Simulation summary

At the HSE06 level, single hydrogen atom at an oxygen vacancy site in amorphous In-Ga-Mg oxide, cation ratio In:Ga:Mg = 1:1:1 (average over sites) (remark: a learned potential made the glass; not checked against measurements; leaves out levels buried in the valence band, so may be too shallow; some of its traps are shallow in r2SCAN, and may ionise in a larger cell) shows a filled Kohn-Sham defect level relative to the conduction band minimum (charge -1) of -1.14 eV.